Formula	System	Functional	Remark	Result
slab model of the orthorhombic Pca21 Hf₀.₅Zr₀.₅O₂ (011) surface (free-standing, 12 cation layers)	1 × (F⁻ adsorbate on the positive side, substitutional F at an O site on the negative side) per 37 Å² cell, Hf and Zr occupying alternate planes, polar along c	r2SCAN+rVV10	not checked against measurements	ECN of cation layer 7 from the P+ surface 6.8; ECN of cation layer 8 from the P+ surface 6.8; ECN of cation layer 9 from the P+ surface 6.8; ECN of cation layer 10 from the P+ surface 6.7; ECN of cation layer 11 from the P+ surface 6.8; ECN of cation layer 12 from the P+ surface 5.3
a free-standing (101) film of 8 cation layers cut from polar orthorhombic (Pca21) ZrO2	polar axis c, with 1 NH3 taken up on each face per 37 Å² cell	r2SCAN+rVV10	not checked against measurements; it may have no barrier to the lower form; only metastable	ECN of cation layer 7 from the P+ surface 6.3; ECN of cation layer 8 from the P+ surface 5.4
a free-standing (101) film of 8 cation layers cut from polar orthorhombic (Pca21) HfO2	polar axis c, 1×2 cell, with 3 × (F⁻ added on the positive face and O replaced by F on the negative face) per 73 Å² cell	r2SCAN+rVV10	not checked against measurements	ECN of cation layer 7 from the P+ surface 6.4; ECN of cation layer 8 from the P+ surface 5.0